Relaxed structures from a DFT study of the hcp Ru(0001) / L12 Zr3Al(111) junction

They can include metastable forms and reference structures, such as a clean host or a free molecule. Learned potentials proposed many of the starting structures, and made any amorphous part.

The stack (15 Al, 80 Ru and 45 Zr atoms), relaxed in r2SCAN under constraints:
140
Lattice="10.7697 0 0 -5.3848 9.3268 0 0 0 34" pbc="T T F"
Ru 0 1.554 6.5
Ru 2.692 1.554 6.5
Ru 5.385 1.554 6.5
Ru 8.077 1.554 6.5
Ru -1.346 3.886 6.5
Ru 1.346 3.886 6.5
Ru 4.039 3.886 6.5
Ru 6.731 3.886 6.5
Ru -2.692 6.218 6.5
Ru 0 6.218 6.5
Ru 2.692 6.218 6.5
Ru 5.385 6.218 6.5
Ru -4.039 8.55 6.5
Ru -1.346 8.55 6.5
Ru 1.346 8.55 6.5
Ru 4.039 8.55 6.5
Ru 0 0 8.636
Ru 2.692 0 8.636
Ru 5.385 0 8.636
Ru 8.077 0 8.636
Ru -1.346 2.332 8.636
Ru 1.346 2.332 8.636
Ru 4.039 2.332 8.636
Ru 6.731 2.332 8.636
Ru -2.692 4.663 8.636
Ru 0 4.663 8.636
Ru 2.692 4.663 8.636
Ru 5.385 4.663 8.636
Ru -4.039 6.995 8.636
Ru -1.346 6.995 8.636
Ru 1.346 6.995 8.636
Ru 4.039 6.995 8.636
Ru 8.075 1.549 10.761
Ru -0.001 1.557 10.775
Ru 2.69 1.551 10.775
Ru 5.379 1.558 10.778
Ru -1.347 3.883 10.784
Ru 1.349 3.886 10.775
Ru 4.036 3.887 10.785
Ru 6.732 3.886 10.772
Ru -2.693 6.219 10.772
Ru -0.001 6.21 10.779
Ru 2.69 6.221 10.761
Ru 5.384 6.215 10.772
Ru -4.036 8.55 10.784
Ru 1.346 8.549 10.779
Ru -1.342 8.55 10.762
Ru 4.045 8.554 10.778
Ru 0.01 0.011 12.903
Ru 5.392 0.011 12.907
Ru 1.347 2.332 12.909
Ru 4.025 2.333 12.903
Ru 6.727 2.323 12.899
Ru 9.4 2.318 12.897
Ru 0.007 4.649 12.902
Ru -2.689 4.684 12.901
Ru 2.693 4.69 12.897
Ru 5.402 4.652 12.903
Ru -1.336 6.996 12.898
Ru 1.334 6.994 12.907
Ru 4.034 7.003 12.898
Ru 6.713 6.986 12.902
Ru -2.668 9.313 12.898
Ru 2.7 9.316 12.907
Ru 2.616 1.466 15.03
Ru 8.013 1.481 15.035
Ru 5.352 1.648 15.043
Ru -0.039 1.662 15.029
Ru -1.357 3.856 15.049
Ru 1.46 3.866 15.033
Ru 4.019 3.908 15.049
Ru 6.82 3.867 15.023
Ru -0.067 6.141 15.041
Ru 5.323 6.151 15.023
Ru -2.719 6.301 15.023
Ru 2.661 6.31 15.037
Ru -1.25 8.531 15.037
Ru 1.345 8.548 15.023
Ru 4.138 8.53 15.043
Ru -4.008 8.554 15.049
Al 8.565 2.389 17.324
Al 3.173 5.373 17.324
Al -2.316 8.549 17.326
Zr 0.47 0.707 17.358
Zr 5.815 0.773 17.362
Zr 3.186 2.383 17.361
Zr 0.379 3.894 17.363
Zr 5.772 3.881 17.368
Zr -2.213 5.385 17.368
Zr 0.458 6.977 17.36
Zr 5.864 7.044 17.369
Zr 3.148 8.559 17.361
Zr 2.251 0.775 19.885
Zr 7.628 0.777 19.886
Zr -0.453 2.323 19.885
Al 4.94 2.32 19.87
Zr 2.243 3.892 19.887
Zr 7.627 3.877 19.88
Al -0.443 5.444 19.87
Zr 4.931 5.444 19.881
Zr -3.131 6.995 19.883
Zr 2.246 6.994 19.882
Zr -0.448 8.544 19.884
Al 4.928 8.548 19.87
Zr 4.039 0.774 22.4
Zr 9.428 0.77 22.401
Al 1.348 2.327 22.408
Zr 6.731 2.328 22.399
Zr -1.339 3.891 22.399
Zr 4.048 3.869 22.401
Zr 1.346 5.435 22.401
Al 6.733 5.436 22.406
Zr -1.344 6.986 22.399
Zr 4.043 6.991 22.397
Zr -4.049 8.545 22.4
Al 1.348 8.545 22.404
Zr 0.453 0.773 24.929
Zr 5.838 0.773 24.929
Zr 3.145 2.328 24.929
Al 8.53 2.328 24.929
Zr 0.453 3.882 24.929
Zr 5.838 3.882 24.929
Zr -2.24 5.437 24.929
Al 3.145 5.437 24.929
Zr 0.453 6.991 24.929
Zr 5.838 6.991 24.929
Al -2.24 8.546 24.929
Zr 3.145 8.546 24.929
Zr 2.248 0.773 27.451
Zr 7.633 0.773 27.451
Zr -0.445 2.328 27.451
Al 4.94 2.328 27.451
Zr 2.248 3.882 27.451
Zr 7.633 3.882 27.451
Al -0.445 5.437 27.451
Zr 4.94 5.437 27.451
Zr -3.137 6.991 27.451
Zr 2.248 6.991 27.451
Zr -0.445 8.546 27.451
Al 4.94 8.546 27.451

The stack (15 Al, 80 Ru and 45 Zr atoms), relaxed in r2SCAN under constraints:
140
Lattice="10.7697 0 0 -5.3848 9.3268 0 0 0 34" pbc="T T F"
Ru 0 1.554 6.5
Ru 2.692 1.554 6.5
Ru 5.385 1.554 6.5
Ru 8.077 1.554 6.5
Ru -1.346 3.886 6.5
Ru 1.346 3.886 6.5
Ru 4.039 3.886 6.5
Ru 6.731 3.886 6.5
Ru -2.692 6.218 6.5
Ru 0 6.218 6.5
Ru 2.692 6.218 6.5
Ru 5.385 6.218 6.5
Ru -4.039 8.55 6.5
Ru -1.346 8.55 6.5
Ru 1.346 8.55 6.5
Ru 4.039 8.55 6.5
Ru 0 0 8.636
Ru 2.692 0 8.636
Ru 5.385 0 8.636
Ru 8.077 0 8.636
Ru -1.346 2.332 8.636
Ru 1.346 2.332 8.636
Ru 4.039 2.332 8.636
Ru 6.731 2.332 8.636
Ru -2.692 4.663 8.636
Ru 0 4.663 8.636
Ru 2.692 4.663 8.636
Ru 5.385 4.663 8.636
Ru -4.039 6.995 8.636
Ru -1.346 6.995 8.636
Ru 1.346 6.995 8.636
Ru 4.039 6.995 8.636
Ru 0.002 1.556 10.784
Ru 2.698 1.555 10.763
Ru 5.384 1.554 10.783
Ru 8.083 1.557 10.777
Ru -1.347 3.888 10.776
Ru 1.344 3.884 10.776
Ru 4.035 3.891 10.777
Ru 6.727 3.88 10.763
Ru -2.693 6.215 10.784
Ru 0.002 6.218 10.776
Ru 2.689 6.22 10.784
Ru 5.386 6.218 10.773
Ru -1.349 8.543 10.777
Ru 4.037 8.547 10.773
Ru -4.039 8.552 10.772
Ru 1.343 8.555 10.762
Ru 2.7 0.002 12.906
Ru 8.072 0.007 12.905
Ru -1.336 2.342 12.902
Ru 1.372 2.318 12.894
Ru 4.039 2.349 12.91
Ru 6.746 2.324 12.909
Ru 0.001 4.665 12.912
Ru 2.68 4.668 12.901
Ru 5.382 4.657 12.906
Ru 8.053 4.651 12.894
Ru -4.034 7.016 12.897
Ru -1.342 6.983 12.901
Ru 1.346 7.025 12.895
Ru 4.054 6.982 12.898
Ru -0.014 9.319 12.909
Ru 5.366 9.322 12.896
Ru 2.794 1.533 15.034
Ru 8.195 1.535 15.038
Ru 5.384 1.556 15.012
Ru 1.27 3.803 15.032
Ru 6.662 3.81 15.033
Ru -1.38 3.994 15.028
Ru 3.997 3.998 15.038
Ru 0.111 6.195 15.033
Ru 5.474 6.205 15.026
Ru -1.423 8.459 15.038
Ru 3.982 8.481 15.024
Ru -4.073 8.63 15.022
Ru 1.313 8.65 15.033
Ru 0.043 1.561 15.051
Ru -2.711 6.178 15.052
Ru 2.664 6.255 15.052
Al 1.746 1.57 17.333
Al 7.2 4.71 17.332
Al 1.809 7.738 17.333
Zr 4.519 0.05 17.364
Zr 9.93 0.037 17.369
Zr 7.122 1.572 17.365
Zr -0.842 3.084 17.367
Zr 4.501 3.067 17.367
Zr 1.791 4.74 17.369
Zr -0.962 6.192 17.368
Zr 4.427 6.269 17.37
Zr -3.601 7.713 17.37
Zr 2.686 0.014 19.882
Zr 8.071 0.002 19.883
Zr -0.004 1.562 19.905
Al 5.381 1.564 19.892
Zr 2.684 3.115 19.889
Zr 8.072 3.123 19.886
Al -0.005 4.673 19.868
Zr 5.386 4.674 19.882
Zr -2.7 6.227 19.906
Zr 2.689 6.229 19.905
Zr 0 7.781 19.886
Al 5.381 7.782 19.863
Zr 0.899 0.002 22.404
Zr 6.277 0.018 22.41
Zr 3.592 1.565 22.41
Al 8.97 1.566 22.415
Zr 0.895 3.133 22.406
Zr 6.276 3.119 22.41
Zr -1.79 4.668 22.405
Al 3.586 4.674 22.415
Zr 0.884 6.227 22.405
Zr 6.267 6.233 22.406
Al -1.798 7.785 22.415
Zr 3.593 7.793 22.406
Zr 4.484 0.011 24.936
Zr 9.869 0.011 24.936
Al 1.791 1.566 24.936
Zr 7.176 1.566 24.936
Zr -0.901 3.12 24.936
Zr 4.484 3.12 24.936
Zr 1.791 4.675 24.936
Al 7.176 4.675 24.936
Zr -0.901 6.229 24.936
Zr 4.484 6.229 24.936
Zr -3.593 7.784 24.936
Al 1.791 7.784 24.936
Zr 2.689 0.011 27.458
Zr 8.074 0.011 27.458
Zr -0.004 1.566 27.458
Al 5.381 1.566 27.458
Zr 2.689 3.12 27.458
Zr 8.074 3.12 27.458
Al -0.004 4.675 27.458
Zr 5.381 4.675 27.458
Zr -2.696 6.229 27.458
Zr 2.689 6.229 27.458
Zr -0.004 7.784 27.458
Al 5.381 7.784 27.458

The stack (15 Al, 80 Ru and 45 Zr atoms), relaxed in r2SCAN under constraints:
140
Lattice="10.7697 0 0 -5.3848 9.3268 0 0 0 34" pbc="T T F"
Ru 0 1.554 6.5
Ru 2.692 1.554 6.5
Ru 5.385 1.554 6.5
Ru 8.077 1.554 6.5
Ru -1.346 3.886 6.5
Ru 1.346 3.886 6.5
Ru 4.039 3.886 6.5
Ru 6.731 3.886 6.5
Ru -2.692 6.218 6.5
Ru 0 6.218 6.5
Ru 2.692 6.218 6.5
Ru 5.385 6.218 6.5
Ru -4.039 8.55 6.5
Ru -1.346 8.55 6.5
Ru 1.346 8.55 6.5
Ru 4.039 8.55 6.5
Ru 0 0 8.636
Ru 2.692 0 8.636
Ru 5.385 0 8.636
Ru 8.077 0 8.636
Ru -1.346 2.332 8.636
Ru 1.346 2.332 8.636
Ru 4.039 2.332 8.636
Ru 6.731 2.332 8.636
Ru -2.692 4.663 8.636
Ru 0 4.663 8.636
Ru 2.692 4.663 8.636
Ru 5.385 4.663 8.636
Ru -4.039 6.995 8.636
Ru -1.346 6.995 8.636
Ru 1.346 6.995 8.636
Ru 4.039 6.995 8.636
Ru -0.001 1.554 10.778
Ru 2.698 1.558 10.78
Ru 5.387 1.556 10.784
Ru 8.081 1.555 10.76
Ru -1.352 3.891 10.78
Ru 1.343 3.882 10.76
Ru 4.037 3.889 10.773
Ru 6.729 3.883 10.773
Ru -2.696 6.22 10.784
Ru 0.001 6.218 10.772
Ru 2.691 6.215 10.784
Ru 5.388 6.219 10.773
Ru -1.348 8.547 10.772
Ru 4.037 8.543 10.78
Ru -4.041 8.554 10.759
Ru 1.345 8.552 10.772
Ru 2.685 0.008 12.899
Ru 8.087 0.004 12.9
Ru -1.343 2.345 12.911
Ru 1.355 2.324 12.912
Ru 4.048 2.344 12.901
Ru 6.758 2.317 12.898
Ru -0.003 4.655 12.9
Ru 2.666 4.65 12.897
Ru 5.385 4.665 12.903
Ru 8.062 4.666 12.901
Ru -4.038 7.027 12.898
Ru -1.329 6.984 12.901
Ru 1.349 7.017 12.9
Ru 4.045 6.982 12.9
Ru -0.019 9.319 12.9
Ru 5.373 9.325 12.912
Ru 8.172 1.536 15.044
Ru -0.003 1.556 15.015
Ru 5.417 1.562 15.05
Ru 1.281 3.816 15.043
Ru 6.651 3.8 15.026
Ru 4.001 3.997 15.023
Ru 0.091 6.199 15.025
Ru 5.499 6.196 15.027
Ru -1.41 8.483 15.024
Ru -4.07 8.644 15.042
Ru 1.317 8.636 15.022
Ru 2.796 1.535 15.054
Ru -1.382 3.988 15.053
Ru -2.716 6.245 15.05
Ru 2.679 6.187 15.051
Ru 3.967 8.471 15.053
Al 7.113 1.565 17.345
Zr 4.506 3.048 17.345
Al 1.821 4.724 17.345
Zr 7.221 4.728 17.346
Zr 4.409 6.238 17.346
Al -3.566 7.726 17.346
Zr 4.517 0.065 17.354
Zr 1.796 1.582 17.353
Zr -0.924 3.115 17.354
Zr -0.971 6.229 17.354
Zr 1.821 7.721 17.355
Zr 4.495 9.318 17.353
Zr 6.313 0.057 19.885
Al 3.575 1.567 19.87
Zr 8.913 1.563 19.894
Zr 6.312 3.071 19.885
Zr 0.918 3.17 19.895
Al -1.797 4.665 19.87
Zr 3.525 4.669 19.886
Zr 0.915 6.175 19.882
Zr 6.301 6.285 19.887
Zr -1.86 7.791 19.884
Al 3.591 7.791 19.87
Zr -4.462 9.292 19.893
Zr 4.479 0.014 22.408
Zr 9.867 0.009 22.408
Zr 1.795 1.567 22.409
Al 7.175 1.567 22.395
Zr -0.903 3.125 22.408
Zr 4.48 3.12 22.407
Al 1.792 4.676 22.395
Zr 7.179 4.672 22.407
Zr -0.9 6.227 22.408
Zr 4.483 6.234 22.408
Al -3.594 7.784 22.395
Zr 1.794 7.786 22.408
Zr 2.689 0.01 24.927
Zr 8.074 0.01 24.927
Al -0.003 1.564 24.927
Zr 5.381 1.564 24.927
Zr 2.689 3.119 24.927
Zr 8.074 3.119 24.927
Zr -0.003 4.673 24.927
Al 5.381 4.673 24.927
Zr -2.696 6.228 24.927
Zr 2.689 6.228 24.927
Al -0.003 7.782 24.927
Zr 5.381 7.782 24.927
Zr 0.894 0.01 27.449
Zr 6.279 0.01 27.449
Al 3.586 1.564 27.449
Zr 8.971 1.564 27.449
Zr 0.894 3.119 27.449
Zr 6.279 3.119 27.449
Al -1.798 4.673 27.449
Zr 3.586 4.673 27.449
Zr 0.894 6.228 27.449
Zr 6.279 6.228 27.449
Zr -1.798 7.782 27.449
Al 3.586 7.782 27.449

The stack (15 Al, 80 Ru and 45 Zr atoms, net moment 6.3 μB), relaxed in r2SCAN under constraints:
140
Lattice="10.7697 0 0 -5.3848 9.3268 0 0 0 34" pbc="T T F"
Ru 0 1.554 6.5
Ru 2.692 1.554 6.5
Ru 5.385 1.554 6.5
Ru 8.077 1.554 6.5
Ru -1.346 3.886 6.5
Ru 1.346 3.886 6.5
Ru 4.039 3.886 6.5
Ru 6.731 3.886 6.5
Ru -2.692 6.218 6.5
Ru 0 6.218 6.5
Ru 2.692 6.218 6.5
Ru 5.385 6.218 6.5
Ru -4.039 8.55 6.5
Ru -1.346 8.55 6.5
Ru 1.346 8.55 6.5
Ru 4.039 8.55 6.5
Ru 0 0 8.636
Ru 2.692 0 8.636
Ru 5.385 0 8.636
Ru 8.077 0 8.636
Ru -1.346 2.332 8.636
Ru 1.346 2.332 8.636
Ru 4.039 2.332 8.636
Ru 6.731 2.332 8.636
Ru -2.692 4.663 8.636
Ru 0 4.663 8.636
Ru 2.692 4.663 8.636
Ru 5.385 4.663 8.636
Ru -4.039 6.995 8.636
Ru -1.346 6.995 8.636
Ru 1.346 6.995 8.636
Ru 4.039 6.995 8.636
Ru 8.075 1.549 10.762
Ru -0.001 1.556 10.775
Ru 2.69 1.551 10.775
Ru 5.379 1.558 10.778
Ru -1.347 3.883 10.784
Ru 1.349 3.886 10.775
Ru 4.036 3.887 10.784
Ru 6.732 3.887 10.772
Ru -2.694 6.219 10.772
Ru -0.001 6.21 10.778
Ru 2.69 6.221 10.761
Ru 5.384 6.215 10.772
Ru -4.037 8.55 10.784
Ru 1.346 8.549 10.778
Ru -1.342 8.55 10.762
Ru 4.044 8.554 10.778
Ru 0.01 0.011 12.903
Ru 5.392 0.011 12.906
Ru 1.347 2.332 12.908
Ru 4.025 2.333 12.903
Ru 6.727 2.323 12.898
Ru 9.4 2.319 12.896
Ru 0.007 4.649 12.902
Ru -2.689 4.684 12.901
Ru 2.693 4.69 12.897
Ru 5.402 4.652 12.903
Ru -1.336 6.996 12.898
Ru 1.335 6.994 12.907
Ru 4.034 7.003 12.897
Ru 6.713 6.986 12.902
Ru -2.668 9.313 12.897
Ru 2.7 9.316 12.907
Ru 2.615 1.467 15.029
Ru 8.012 1.481 15.036
Ru 5.352 1.648 15.043
Ru -0.038 1.663 15.029
Ru -1.357 3.856 15.05
Ru 1.46 3.865 15.032
Ru 4.018 3.908 15.049
Ru 6.82 3.867 15.022
Ru -0.066 6.141 15.04
Ru 5.323 6.151 15.023
Ru -2.719 6.301 15.023
Ru 2.662 6.31 15.036
Ru -1.25 8.53 15.037
Ru 1.345 8.548 15.023
Ru 4.138 8.531 15.042
Ru -4.008 8.554 15.049
Al 8.566 2.39 17.324
Al 3.173 5.373 17.324
Al -2.316 8.551 17.325
Zr 0.47 0.707 17.357
Zr 5.818 0.775 17.361
Zr 3.187 2.383 17.36
Zr 0.38 3.895 17.362
Zr 5.772 3.882 17.367
Zr -2.212 5.386 17.368
Zr 0.457 6.978 17.359
Zr 5.865 7.045 17.369
Zr 3.148 8.558 17.361
Zr 2.251 0.777 19.884
Zr 7.629 0.778 19.885
Zr -0.452 2.324 19.883
Al 4.941 2.322 19.868
Zr 2.243 3.893 19.887
Zr 7.627 3.878 19.88
Al -0.442 5.446 19.867
Zr 4.931 5.446 19.881
Zr -3.13 6.997 19.882
Zr 2.246 6.996 19.882
Zr -0.447 8.546 19.883
Al 4.929 8.549 19.867
Zr 4.04 0.774 22.397
Zr 9.428 0.772 22.398
Al 1.349 2.328 22.404
Zr 6.732 2.33 22.396
Zr -1.338 3.892 22.396
Zr 4.048 3.871 22.397
Zr 1.348 5.436 22.398
Al 6.733 5.437 22.402
Zr -1.344 6.989 22.396
Zr 4.043 6.991 22.395
Zr -4.048 8.546 22.397
Al 1.349 8.546 22.4
Zr 0.453 0.773 24.929
Zr 5.838 0.773 24.929
Zr 3.145 2.328 24.929
Al 8.53 2.328 24.929
Zr 0.453 3.882 24.929
Zr 5.838 3.882 24.929
Zr -2.24 5.437 24.929
Al 3.145 5.437 24.929
Zr 0.453 6.991 24.929
Zr 5.838 6.991 24.929
Al -2.24 8.546 24.929
Zr 3.145 8.546 24.929
Zr 2.248 0.773 27.451
Zr 7.633 0.773 27.451
Zr -0.445 2.328 27.451
Al 4.94 2.328 27.451
Zr 2.248 3.882 27.451
Zr 7.633 3.882 27.451
Al -0.445 5.437 27.451
Zr 4.94 5.437 27.451
Zr -3.137 6.991 27.451
Zr 2.248 6.991 27.451
Zr -0.445 8.546 27.451
Al 4.94 8.546 27.451

The stack (15 Al, 80 Ru and 45 Zr atoms, net moment 6.3 μB), relaxed in r2SCAN under constraints:
140
Lattice="10.7697 0 0 -5.3848 9.3268 0 0 0 34" pbc="T T F"
Ru 0 1.554 6.5
Ru 2.692 1.554 6.5
Ru 5.385 1.554 6.5
Ru 8.077 1.554 6.5
Ru -1.346 3.886 6.5
Ru 1.346 3.886 6.5
Ru 4.039 3.886 6.5
Ru 6.731 3.886 6.5
Ru -2.692 6.218 6.5
Ru 0 6.218 6.5
Ru 2.692 6.218 6.5
Ru 5.385 6.218 6.5
Ru -4.039 8.55 6.5
Ru -1.346 8.55 6.5
Ru 1.346 8.55 6.5
Ru 4.039 8.55 6.5
Ru 0 0 8.636
Ru 2.692 0 8.636
Ru 5.385 0 8.636
Ru 8.077 0 8.636
Ru -1.346 2.332 8.636
Ru 1.346 2.332 8.636
Ru 4.039 2.332 8.636
Ru 6.731 2.332 8.636
Ru -2.692 4.663 8.636
Ru 0 4.663 8.636
Ru 2.692 4.663 8.636
Ru 5.385 4.663 8.636
Ru -4.039 6.995 8.636
Ru -1.346 6.995 8.636
Ru 1.346 6.995 8.636
Ru 4.039 6.995 8.636
Ru 0.002 1.555 10.784
Ru 2.698 1.555 10.763
Ru 5.384 1.554 10.783
Ru 8.083 1.557 10.777
Ru -1.347 3.888 10.775
Ru 1.344 3.884 10.776
Ru 4.035 3.89 10.777
Ru 6.728 3.88 10.763
Ru -2.693 6.215 10.784
Ru 0.001 6.218 10.776
Ru 2.689 6.219 10.784
Ru 5.386 6.218 10.773
Ru -1.349 8.543 10.777
Ru 4.037 8.547 10.773
Ru -4.039 8.551 10.772
Ru 1.343 8.555 10.762
Ru 2.7 0.001 12.905
Ru 8.073 0.007 12.904
Ru -1.336 2.341 12.902
Ru 1.372 2.318 12.894
Ru 4.039 2.349 12.909
Ru 6.746 2.324 12.909
Ru 0.001 4.664 12.911
Ru 2.68 4.667 12.901
Ru 5.382 4.656 12.905
Ru 8.053 4.65 12.894
Ru -4.034 7.015 12.897
Ru -1.341 6.982 12.901
Ru 1.346 7.024 12.895
Ru 4.054 6.982 12.897
Ru -0.014 9.319 12.909
Ru 5.366 9.321 12.896
Ru 2.794 1.531 15.034
Ru 8.195 1.535 15.039
Ru 5.384 1.555 15.012
Ru 1.269 3.802 15.031
Ru 6.661 3.81 15.032
Ru -1.38 3.994 15.028
Ru 3.996 3.997 15.038
Ru 0.112 6.194 15.033
Ru 5.474 6.204 15.025
Ru -1.423 8.458 15.038
Ru 3.982 8.481 15.024
Ru -4.072 8.63 15.022
Ru 1.315 8.649 15.032
Ru 0.043 1.561 15.051
Ru -2.711 6.178 15.052
Ru 2.665 6.254 15.051
Al 1.745 1.569 17.333
Al 7.202 4.708 17.332
Al 1.807 7.735 17.333
Zr 4.517 0.048 17.365
Zr 9.931 0.036 17.369
Zr 7.122 1.569 17.365
Zr -0.843 3.082 17.367
Zr 4.502 3.066 17.367
Zr 1.791 4.737 17.369
Zr -0.962 6.191 17.368
Zr 4.427 6.268 17.37
Zr -3.601 7.71 17.37
Zr 2.685 0.012 19.882
Zr 8.071 0 19.882
Zr -0.004 1.561 19.904
Al 5.381 1.562 19.89
Zr 2.685 3.113 19.889
Zr 8.072 3.119 19.886
Al -0.005 4.671 19.865
Zr 5.386 4.673 19.882
Zr -2.7 6.224 19.905
Zr 2.689 6.226 19.905
Zr -0.001 7.78 19.886
Al 5.38 7.78 19.862
Zr 0.898 0.002 22.402
Zr 6.278 0.015 22.408
Zr 3.59 1.563 22.408
Al 8.97 1.564 22.412
Zr 0.896 3.13 22.403
Zr 6.276 3.118 22.407
Zr -1.792 4.666 22.402
Al 3.586 4.673 22.412
Zr 0.884 6.227 22.402
Zr 6.269 6.23 22.404
Al -1.798 7.783 22.412
Zr 3.592 7.79 22.404
Zr 4.484 0.011 24.936
Zr 9.869 0.011 24.936
Al 1.791 1.566 24.936
Zr 7.176 1.566 24.936
Zr -0.901 3.12 24.936
Zr 4.484 3.12 24.936
Zr 1.791 4.675 24.936
Al 7.176 4.675 24.936
Zr -0.901 6.229 24.936
Zr 4.484 6.229 24.936
Zr -3.593 7.784 24.936
Al 1.791 7.784 24.936
Zr 2.689 0.011 27.458
Zr 8.074 0.011 27.458
Zr -0.004 1.566 27.458
Al 5.381 1.566 27.458
Zr 2.689 3.12 27.458
Zr 8.074 3.12 27.458
Al -0.004 4.675 27.458
Zr 5.381 4.675 27.458
Zr -2.696 6.229 27.458
Zr 2.689 6.229 27.458
Zr -0.004 7.784 27.458
Al 5.381 7.784 27.458

One of the parted halves (80 Ru atoms), relaxed in r2SCAN with the first 32 atoms held:
80
Lattice="10.7697 0 0 -5.3848 9.3268 0 0 0 34" pbc="T T F"
Ru 0 1.554 6.5
Ru 2.692 1.554 6.5
Ru 5.385 1.554 6.5
Ru 8.077 1.554 6.5
Ru -1.346 3.886 6.5
Ru 1.346 3.886 6.5
Ru 4.039 3.886 6.5
Ru 6.731 3.886 6.5
Ru -2.692 6.218 6.5
Ru 0 6.218 6.5
Ru 2.692 6.218 6.5
Ru 5.385 6.218 6.5
Ru -4.039 8.55 6.5
Ru -1.346 8.55 6.5
Ru 1.346 8.55 6.5
Ru 4.039 8.55 6.5
Ru 0 0 8.636
Ru 2.692 0 8.636
Ru 5.385 0 8.636
Ru 8.077 0 8.636
Ru -1.346 2.332 8.636
Ru 1.346 2.332 8.636
Ru 4.039 2.332 8.636
Ru 6.731 2.332 8.636
Ru -2.692 4.663 8.636
Ru 0 4.663 8.636
Ru 2.692 4.663 8.636
Ru 5.385 4.663 8.636
Ru -4.039 6.995 8.636
Ru -1.346 6.995 8.636
Ru 1.346 6.995 8.636
Ru 4.039 6.995 8.636
Ru 0 1.553 10.772
Ru 2.692 1.553 10.773
Ru 5.385 1.553 10.773
Ru 8.077 1.553 10.773
Ru -1.347 3.885 10.773
Ru 1.346 3.885 10.773
Ru 4.038 3.885 10.773
Ru 6.731 3.885 10.773
Ru -2.693 6.217 10.773
Ru 0 6.217 10.772
Ru 2.692 6.217 10.773
Ru 5.384 6.217 10.772
Ru -4.039 8.549 10.773
Ru -1.346 8.549 10.773
Ru 1.346 8.549 10.773
Ru 4.038 8.549 10.773
Ru 0 0 12.926
Ru 2.693 0 12.926
Ru 5.385 0 12.926
Ru 8.077 0 12.926
Ru -1.346 2.331 12.925
Ru 1.346 2.332 12.925
Ru 4.039 2.332 12.925
Ru 6.731 2.332 12.925
Ru -2.692 4.664 12.926
Ru 0 4.664 12.926
Ru 2.693 4.664 12.926
Ru 5.385 4.664 12.926
Ru -4.038 6.995 12.925
Ru -1.346 6.995 12.925
Ru 1.346 6.995 12.925
Ru 4.039 6.995 12.925
Ru 0 1.553 14.985
Ru 2.693 1.554 14.985
Ru 5.385 1.553 14.985
Ru 8.077 1.554 14.984
Ru -1.346 3.885 14.984
Ru 1.346 3.886 14.984
Ru 4.039 3.885 14.984
Ru 6.731 3.886 14.984
Ru -2.692 6.217 14.985
Ru 0 6.216 14.984
Ru 2.692 6.217 14.985
Ru 5.385 6.217 14.984
Ru -4.039 8.548 14.984
Ru -1.346 8.549 14.985
Ru 1.347 8.549 14.984
Ru 4.039 8.549 14.984

One of the parted halves (15 Al and 45 Zr atoms), relaxed in r2SCAN with the first 24 atoms held:
60
Lattice="10.7697 0 0 -5.3848 9.3268 0 0 0 34" pbc="T T F"
Zr 0.453 0.773 24.929
Zr 5.838 0.773 24.929
Zr 3.145 2.328 24.929
Al 8.53 2.328 24.929
Zr 0.453 3.882 24.929
Zr 5.838 3.882 24.929
Zr -2.24 5.437 24.929
Al 3.145 5.437 24.929
Zr 0.453 6.991 24.929
Zr 5.838 6.991 24.929
Al -2.24 8.546 24.929
Zr 3.145 8.546 24.929
Zr 2.248 0.773 27.451
Zr 7.633 0.773 27.451
Zr -0.445 2.328 27.451
Al 4.94 2.328 27.451
Zr 2.248 3.882 27.451
Zr 7.633 3.882 27.451
Al -0.445 5.437 27.451
Zr 4.94 5.437 27.451
Zr -3.137 6.991 27.451
Zr 2.248 6.991 27.451
Zr -0.445 8.546 27.451
Al 4.94 8.546 27.451
Zr 0.423 0.718 17.433
Zr 5.815 0.826 17.432
Zr 3.198 2.328 17.435
Al 8.527 2.327 17.374
Zr 5.802 3.83 17.433
Zr 0.425 3.931 17.432
Zr -2.187 5.443 17.435
Al 3.142 5.435 17.373
Zr 0.423 6.937 17.434
Zr 5.811 7.041 17.432
Al -2.241 8.544 17.373
Zr 3.199 8.551 17.433
Zr 2.235 0.793 19.887
Zr 7.621 0.752 19.891
Zr -0.419 2.325 19.882
Al 4.94 2.326 19.853
Zr 2.236 3.862 19.887
Zr 7.62 3.902 19.882
Al -0.445 5.434 19.853
Zr 4.966 5.434 19.884
Zr -3.149 6.971 19.889
Zr 2.236 7.011 19.885
Zr -0.419 8.543 19.88
Al 4.939 8.543 19.852
Zr 4.042 0.771 22.403
Zr 9.428 0.772 22.405
Al 1.35 2.327 22.408
Zr 6.734 2.328 22.405
Zr -1.343 3.88 22.402
Zr 4.042 3.881 22.405
Zr 1.349 5.436 22.405
Al 6.735 5.435 22.408
Zr -1.342 6.99 22.405
Zr 4.042 6.989 22.403
Zr -4.037 8.545 22.405
Al 1.349 8.544 22.408
